First-principles data

CoCl<sub>2</sub>(10-14) facet, reaction Co* + 2 Cl* + NMe3(g) → Co vacancy + CoCl2(NMe3)(g) at a top Co atom (originally bonded to 5 Cl), 1.49 nm^2 surface supercell / rev-vdW-DF2//r2SCAN+rVV10 (remark: not checked against measurements) / ΔE<sub>rxn</sub> per atom removed (overall reaction): 0.83 eV
bulk ZrF4 in C2/c, etch reaction ZrF4(s) + 4 HBr(g) → ZrBr4(g) + 4 HF(g) / HSE06-D3(BJ)//r2SCAN+rVV10 (remark: only r2SCAN+rVV10 has a lab check's verdict) / ΔE<sub>rxn</sub> per atom removed (overall reaction): 2.69 eV
β-ZrF4(-111), reaction Zr* + 4 F* + PMe3(g) → Zr vacancy + ZrF4(PMe3)(g) at a top Zr atom (originally bonded to 6 F), 1.80 nm² cell / r2SCAN+rVV10 (remark: not checked against measurements) / ΔE<sub>rxn</sub> per atom removed (overall reaction): 1.83 eV
bulk GaF3 in R-3c, etch reaction GaF3(s) + 2 H(Me2amd)(g) → GaF(Me2amd)2(g) + 2 HF(g) (Me2amd = N,N'-dimethylacetamidinate) / r2SCAN+rVV10 / ΔE<sub>rxn</sub> per atom removed (overall reaction): 2.45 eV
clean (0001)-oriented α-Al<sub>2</sub>O<sub>3</sub> slab, reaction Al* + 3 CH3COOH(g) → Al vacancy holding 3 H + Al(CH3COO)3(g) at a top Al atom (originally bonded to 3 O), 1.37 nm^2 surface supercell / ωB97M-V//r2SCAN+rVV10 (remark: r2SCAN+rVV10 missed its lab check on which materials etch) / ΔE<sub>rxn</sub> per atom removed (overall reaction): -2.29 eV
bulk InF3 in R-3c, etch reaction InF3(s) + 3 C2H6(g) → In(C2H5)3(g) + 3 HF(g) / rev-vdW-DF2//r2SCAN+rVV10 (remark: only r2SCAN+rVV10 has a lab check's verdict) / ΔE<sub>rxn</sub> per atom removed (overall reaction): 5.66 eV
fluorinated wurtzite ZnO (10-10) surface with an F coverage of 11.9 nm⁻², reaction Zn* + 2 F* + 2 PMe3(g) → Zn vacancy + ZnF2(PMe3)2(g) at a top Zn atom (originally bonded to 4 F and 1 O), 1.34 nm^2 surface supercell / ωB97M-V//r2SCAN+rVV10 (remark: not checked against measurements; the surface is metastable, as it has a lower form) / ΔE<sub>rxn</sub> per atom removed (overall reaction): 0.84 eV
fluorinated (111)-oriented slab of bixbyite Y<sub>2</sub>O<sub>3</sub> with 3.1 × 10¹⁴ fluorine atoms per cm², reaction Y* + 3 F* + CH4(g) → Y vacancy + YF2(CH3)(g) + HF(g) at a top Y atom (originally bonded to 3 O and 3 F), 1.94 nm^2 surface supercell / HSE06-D3(BJ)//r2SCAN+rVV10 (remark: r2SCAN+rVV10 missed its lab check on which materials etch) / ΔE<sub>rxn</sub> per atom removed (overall reaction): 11.16 eV
α-AlF3(01-12) at its fivefold site, reaction Al* + 3 F* + 3 CH4(g) → Al vacancy + Al(CH3)3(g) + 3 HF(g) at a top Al atom (originally bonded to 5 F), 1.92 nm² cell / rev-vdW-DF2//r2SCAN+rVV10 (remark: r2SCAN+rVV10 missed its lab check on which materials etch) / ΔE<sub>rxn</sub> per atom removed (overall reaction): 10.49 eV
sixfold-coordinated site on ScF<sub>3</sub>(100), reaction Sc* + 3 F* + Sn(acac)2(g) → Sc vacancy + ScF2(acac)(g) + SnF(acac)(g) at a top Sc atom (originally bonded to 6 F), 1.62 nm^2 surface supercell / ωB97M-V//r2SCAN+rVV10 (remark: r2SCAN+rVV10 missed its lab check on which materials etch; includes a rearrangement of the surface; the vacancy's form may be peculiar to r2SCAN+rVV10) / ΔE<sub>rxn</sub> per atom removed (overall reaction): 3.48 eV
YF<sub>3</sub>(010) facet, reaction Y* + 3 F* + Hhfac(g) → Y vacancy + YF2(hfac)(g) + HF(g) at a top Y atom (originally bonded to 8 F), 1.66 nm^2 surface supercell / HSE06-D3(BJ)//r2SCAN+rVV10 (remark: r2SCAN+rVV10 missed its lab check on which materials etch) / ΔE<sub>rxn</sub> per atom removed (overall reaction): 5.14 eV
MgCl<sub>2</sub>(10-14) facet, reaction Mg* + 2 Cl* + Hacac(g) → Mg vacancy + MgCl(acac)(g) + HCl(g) at a top Mg atom (originally bonded to 5 Cl), 1.56 nm^2 surface supercell / rev-vdW-DF2//r2SCAN+rVV10 (remark: r2SCAN+rVV10 missed its lab check on which materials etch) / ΔE<sub>rxn</sub> per atom removed (overall reaction): 2.44 eV